Calculated properties

DFT-PBE run on NiCu in Cmmm, #65 (remark: doubtful) finished: density of electronic states g(E) within roughly 0.2 eV on either side of the Fermi level = 0.913 states/eV per atom
DFT-PBE run on LaBi₃ in Pm3̄m, #221 finished: density of electronic states g(E) within roughly 0.2 eV on either side of the Fermi level = 0.585 states/eV per atom, Hill shear modulus = 10.37 GPa, Young's modulus (Voigt–Reuss–Hill average) = 29.17 GPa, elastic tensor component C11 = 55.39 GPa, elastic tensor component C12 = 50.35 GPa, elastic tensor component C44 = 23.82 GPa
DFT (LDA) run on L12 Cu₃Ag, -2% biaxial strain parallel to (001) finished: density of electronic states g(E) within roughly 0.2 eV on either side of the Fermi level = 0.276 states/eV per atom
DFT-PBEsol run on WSe3 in Imma finished: density of electronic states g(E) within roughly 0.2 eV on either side of the Fermi level = 0.539 states/eV per atom
PBE+D3(BJ) run on BiI in Fm-3m finished: density of electronic states g(E) within roughly 0.2 eV on either side of the Fermi level = 0.818 states/eV per atom, mean Fermi velocity ⟨v_F⟩ = 10.53 10⁵ m/s, total energy with respect to the C2/m structure = 530.1 meV atom⁻¹
optB88-vdW run on ordered Sn₀.₃₇₅Si₀.₁₂₅Ge₀.₅ in P4̄3m, #215, +2.4% biaxial strain parallel to (001) finished: density of electronic states g(E) within roughly 0.2 eV on either side of the Fermi level = 0.027 states/eV per atom
DFT (LDA) run on WMo₅ in P4/mmm, #123 (remark: doubtful) finished: density of electronic states g(E) within roughly 0.2 eV on either side of the Fermi level = 0.561 states/eV per atom
DFT-r2SCAN run on LuPrSn₆ in P4/mmm, #123, -0.8% biaxial strain parallel to (001) finished: density of electronic states g(E) within roughly 0.2 eV on either side of the Fermi level = 0.698 states/eV per atom, near-E_F spin polarization = 34.89 %, largest on-site spin moment = 2.180 μ_B
WC run on Ni₂Ge in P6₃/mmc, #194, +1% biaxial strain parallel to (0001) finished: density of electronic states g(E) within roughly 0.2 eV on either side of the Fermi level = 0.617 states/eV per atom, strain-induced change in total energy = 2.828 meV atom⁻¹, average in-plane normal stress (+ tensile, − compressive) = 3.764 GPa
vdW-DF-C09 run on CoSe in P6₃/mmc, #194, P = 2 GPa finished: density of electronic states g(E) within roughly 0.2 eV on either side of the Fermi level = 1.023 states/eV per atom, mean Fermi velocity ⟨v_F⟩ = 3.045 10⁵ m/s
DFT-PBE run on AuSn₈Sb in C222, #21, +3% biaxial strain parallel to (100) (remark: doubtful) finished: density of electronic states g(E) within roughly 0.2 eV on either side of the Fermi level = 0.534 states/eV per atom, strain-induced change in total energy = 8.837 meV atom⁻¹
DFT-PBEsol run on NbAs in Fm3̄m, #225 finished: density of electronic states g(E) within roughly 0.2 eV on either side of the Fermi level = 0.872 states/eV per atom, mean Fermi velocity ⟨v_F⟩ = 5.416 10⁵ m/s